Simulation summary

| Crystal | Symmetry | Case | Functional | Calculated bandgap [eV] |
|---|---|---|---|---|
| NaICl2 | C2/c | +1% (001) biaxial strain | HSE | 2.7 |